Computed values

| Crystal | Symmetry | Case | Functional | Result |
|---|---|---|---|---|
| Ta5C6 | P6_3/mcm, no. 193 | in the Ta5N6 lattice | DFT-PBE | mean nearest-neighbour (NN) spacing 2.163 angstrom; average nearest-neighbor distance at the 5-coordinate C site 2.174 angstrom |
| CeCuGeH | P-3m1, no. 164 | in the CeCuSnH lattice | DFT-PBE | mean nearest-neighbour (NN) spacing 2.195 angstrom; average nearest-neighbor distance at the 4-coordinate Ge site 2.626 angstrom |
| Ga2PSb | R-3m, no. 166 | in the In2PSb lattice | DFT-PBEsol | mean nearest-neighbour (NN) spacing 2.778 angstrom; average nearest-neighbor distance at the 6-coordinate Ga site 2.899 angstrom |
| LiAuO | I4/mmm, no. 139 | in the LiAgO lattice | DFT-PBE | mean nearest-neighbour (NN) spacing 1.984 angstrom; average nearest-neighbor distance at the 2-coordinate Au site 2.088 angstrom |
| monoclinic hafnia | P2_1/c, no. 14 | [001]–[010] shear strain: +1.8% | DFT-PBE | mean nearest-neighbour (NN) spacing 2.079 angstrom; d_min(Hf–first shell) 2.042 angstrom; longest Hf bond length in the first coordination shell 2.283 angstrom |
| niobium diarsenide | C2/m, no. 12 | [010]–[100] shear strain: +3% | DFT (LDA) | mean nearest-neighbour (NN) spacing 2.575 angstrom; d_min(Nb–first shell) 2.628 angstrom; longest Nb bond length in the first coordination shell 3.347 angstrom |
| BaSrRu2O6 | Amm2, no. 38 | uniaxial strain ∥ [100]: +1.5%, transverse dimensions constant | DFT-PBE | mean nearest-neighbour (NN) spacing 2.142 angstrom; d_min(O–first shell) 1.974 angstrom; longest O bond length in the first coordination shell 2.072 angstrom |
| Mo2NbN3 | P-6, no. 174 | in the Ta2NbN3 lattice | DFT (r2SCAN) | mean nearest-neighbour (NN) spacing 2.056 angstrom; avg. 1NN shell distance (Mo site) 2.117 angstrom |